Task: estimate the r²SCAN result for a symmetric Σ5 [001] tilt grain boundary on the (310) plane of CsCl-type NiAl containing Zn in place of Al (solute coverage 1.29 atoms/nm²) (remark: not checked against measurements).
Answer: ΔE_seg, most stable site, referenced to the like site in bulk NiAl (negative for binding) -0.33 eV

Task: estimate the PBEsol ΔSCF on r²SCAN+rVV10 geometries result for a surface Al atom (bonded to 3 O, and to 2 F of the adsorbate; 0.9 Å below the adsorbate-free surface's top heavy atom) beside reacted XeF2 (split into Xe (with no bond to the surface) and 2 × F (on Al)) on amorphous Al2O3 with 7.2 OH per nm² (coverage 0.90 per nm²) (remark: its lab check passed, but had no case like this; one small patch, and a learned potential made the glass; the surface is metastable, as it has a lower form; its calibration, in a metal, may not carry over; other products may be lower).
Answer: binding energy Eb of the aluminum 2p3/2 level with respect to the vacuum level of the surface without adsorbates (calibrated to one measured line) 79.96 eV

Q: What does harmonic transition-state theory on rev-vdW-DF2 give for the reaction SiHN(CH3)2* → SiN(CH3)2* + H* on Si-terminated ZrSi2(021) (axes c < a < b) (remark: this method missed its lab check on barriers)?
A: The log10 kf(200 °C) in s⁻¹ is 11.3, the log10 kf(300 °C) in s⁻¹ is 11.7, the log10 kf(400 °C) in s⁻¹ is 12.0 and the log10 of the site-normalized backward rate constant in s⁻¹ at unit coverages, 300 °C is 5.4.

Task: estimate the HISS result for a near-interfacial C_i defect in the SiO2-on-4H-SiC(1-100) structure (0.9 Å into the 4H-SiC from interface 1, bonded to 3 C at charge +2, bonded to 3 C + 1 Si at charge -4) (remark: one site in one model; a metastable level in HSE06; includes a wider rearrangement of the stack; the defect moves or rebonds away from this site; not converged with the cell's size; an unsure charge correction; the same calculation in HSE06 missed its lab check).
Answer: defect level (-1/-2) above EV of 4H-SiC 1.90 eV

Task: estimate the r²SCAN+rVV10 result for a free-standing wurtzite (P6_3mc) ZnO(11-20) slab with 11 cation layers (without adsorbed species) (remark: not checked against measurements).
Answer: avg. cation Bader charge, cation layer no. 1 from surface, avg. of both faces 1.22 e, avg. cation Bader charge, cation layer no. 2 from surface, avg. of both faces 1.26 e, avg. cation Bader charge, cation layer no. 3 from surface, avg. of both faces 1.26 e, avg. cation Bader charge, cation layer no. 4 from surface, avg. of both faces 1.27 e, avg. cation Bader charge, cation layer no. 5 from surface, avg. of both faces 1.27 e and avg. cation Bader charge, cation layer no. 6 from surface, avg. of both faces 1.27 e

Task: estimate the rev-vdW-DF2//r²SCAN+rVV10 result for AlCl3 on hydroxyl-covered β-Ga2O3(010), terminal OH density 5.8 nm⁻², bridging OH density 5.8 nm⁻² (coverage 0.73 per nm², reacted: split into AlCl2 (on O) and Cl (on Ga), 1 Al-Cl bond opened) (remark: not checked against measurements; counts from the monomer, though the vapour can be largely dimers; other products may be lower).
Answer: reactive adsorption energy E_ads vs. gas-phase adsorbate (more negative = stronger binding) -2.72 eV

Task: estimate the ωB97M-V//ωB97X-D3(BJ) result for gaseous OsCl3⁺ (triplet, cation of: osmium trichloride) (remark: the singlet is spin-contaminated, so the true gap is probably about twice this).
Answer: ΔE(triplet → singlet) excluding zero-point energy 0.36 eV

Task: estimate the HSE06 on r²SCAN geometries result for an O atom (neighbours Ga at 1.87 Å (which has 4 O), Zn at 1.99 Å (3 O), Ga at 2.10 Å (5 O), Zn at 2.18 Å (4 O); 3.2 Å from the defect) at an O vacancy (charge +1; the missing O was bonded to 1 Ga and 3 Zn; nearest metals Zn at 1.9 Å, Zn at 2.0 Å, Zn at 2.1 Å, Ga at 2.1 Å and Ga at 3.2 Å) in amorphous GaZnO_x (Ga/Zn = 1/1) (remark: not checked against measurements; a learned potential made the glass; this form is never the stable one in HSE06).
Answer: isotropic ¹⁷O hyperfine constant a_iso -46.0 MHz, principal value of A(¹⁷O) with the smallest magnitude -38.4 MHz, intermediate-magnitude ¹⁷O A-tensor principal component -38.7 MHz and largest-magnitude ¹⁷O A-tensor principal component -60.9 MHz